First-principles data

When tetragonal BaFe2As2(101) [I4/mmm, no. 139] (11.4 Å film) is calculated with r²SCAN (remark: doubtful: it includes the strain energy of another functional's geometry), the surface energy is 1.29 J m-2.

We ran r²SCAN+rVV10 on a neutral magnesium monovacancy in rutile MgF2 (24-atom cell) (remark: doubtful: the cell, or its vacuum, may be too small for this result) and found that its theoretical largest gap near EF is 7.526 eV. In the lab, undoped MgF2 (P42/mnm) shows an optical gap of 11.8 eV (single crystal, approximate one-photon absorption edge).

We ran HSEsol on a (11-20)-oriented slab of ordered Sc0.5In0.5N (about 7 Å thick) and found that its theoretical E_gap is 2.27 eV.

When carbon on the nitrogen site (next to 4 Ga) in monoclinic Ga3AlN2P2 [Cm, no. 8] (1 in 8) is calculated with MACE-MPA-0 (machine-learned potential), the energy of substitution is 1.65 eV.

When tetragonal zircon BiVO4(110) (5.2 Å film) is calculated with HSE06, the theoretical E_gap is 4.65 eV.

When rhombohedral ScZnInO4 [R3m, no. 160] is calculated with SevenNet-0 (machine-learned potential), the formation energy from the elements is -2.22 eV per atom.

We ran r²SCAN+rVV10 on Co substituting for Cu (12-fold site) in Cu2Sb [P4/nmm] (under -1.5% of biaxial strain in the (001) plane, 1 in 16) (remark: doubtful) and found that its total magnetic moment per cell is 1.24 Bohr magnetons and its maximum local spin moment is 1.329 Bohr magnetons.

We ran SCAN on cubic LuIn3(111) [Pm-3m, no. 221] (5.2 Å film) (remark: doubtful: it includes the strain energy of another functional's geometry) and found that its surface energy is 0.82 J m-2.

When tin on the antimony site (site 2 of 2) in a sheet of Bi2Sb2SeSTe4 (1 in 4) is calculated with GGA-PBE (remark: doubtful: the moment doesn't fit the electron count, so bands are partly filled on this k-mesh), the theoretical largest gap near EF is 0.525 eV and the theoretical ε(lowest unoccupied) − ε(highest occupied) is 0.000 eV.

We ran PBE+rVV10L on the (100) surface of WRuN [P4/nmm] (7.1 Å film) (remark: doubtful: it includes the strain energy of another functional's geometry) and found that its surface energy is 3.06 J m-2.

We ran GGA-PBE on cubic SrF2(111) (16.6 Å film) and found that its IP is 7.73 eV. As measured, SrF2 (Fm-3m) has an ionisation energy of 10.96 eV (printed as work function, Fermi energy plus half the gap).

When neutral silicon on the germanium site (next to 4 Si) in rhombohedral ordered Ge1.5Si1.5C [R3m, no. 160] (32-atom cell, from the pure elements) is calculated with GGA-PBEsol, the formation energy E_f is -0.21 eV.

We ran GGA-PBEsol on barium on the rubidium site (next to 4 As, 4 Ca, 4 Rb and 2 Sb) in tetragonal Rb2Ca2AsSb [P4mm, no. 99] (under +1.5% of biaxial strain in the (001) plane, 1 in 8) and found that its a is 5.292 Å, its lattice parameter c is 8.048 Å, its mean distance between the dopant and its 14 nearest neighbours is 4.024 Å and its ΔV/V (per-atom volumes) is -0.017 %.

We ran GGA-PBEsol on the (001) surface of ZrSi2 [Cmcm] (3.7 Å film) and found that its E_vac − EF is 4.18 eV. In the lab, ZrSi2 (Cmcm) shows a work function of 4.1 eV.

When zinc-blende InP(110) (6.3 Å film) is calculated with HSEsol, the theoretical direct band gap is 1.767 eV. As measured, bulk InP (F-43m) has a band gap of 1.29 eV (298 K).

We ran WC on mercury on the iridium site in A15 Ti3Ir [Pm-3n, no. 223] (1 in 8) and found that its electronic density of states near the Fermi level (within about 0.4 eV) is 1.289 states/eV per atom.

When Nb substituting for Ta (site 1 of 2) in YScTa2O8 [P2] (1 in 4) is calculated with optB88-vdW, the theoretical largest gap near EF is 3.687 eV and the theoretical ε(lowest unoccupied) − ε(highest occupied) is 3.687 eV.

We ran GGA-PBE on Na3LiNb4O12 [R3] (remark: doubtful) and found that its reciprocal of the direction-averaged inverse hole effective mass is 3.543 mₑ.

We ran r²SCAN+rVV10 on thortveitite-type Cd2As2O7(110) [C2/m, no. 12] (16.4 Å film) (remark: doubtful: it includes the strain energy of another functional's geometry) and found that its surface energy is 0.71 J m-2.

We ran GLLB-SC on a sheet of rhombohedral Bi2Se3 [R-3m] (3 layers) (remark: doubtful) and found that its reciprocal of the direction-averaged inverse hole effective mass is 0.486 mₑ.

When Hf2ZrS6 [C2/m] is calculated with HSE06@PBE, the theoretical E_gap is 1.69 eV.

We ran MACE-MPA-0 (machine-learned potential) on orthorhombic Ca2HfZrS6 [Pmc21, no. 26] and found that its polycrystalline shear wave velocity is 2.505 km s⁻¹ and its θD^el is 297.4 K.

When monoclinic SnGe2Si21 [Cm, no. 8] is calculated with GGA-PBEsol, the energy relative to the composition-weighted average of SnSi7 and GeSi7 in their Cm forms is -2.266 meV/atom.

When bismuth on the tin site (next to 3 Ge and 1 Si) in trigonal ordered Si0.5Ge0.25Sn0.25 [P3m1, no. 156] (12.5% Bi) is calculated with GGA-PBE, the electronic density of states near the Fermi level (within about 0.4 eV) is 0.143 states/eV per atom.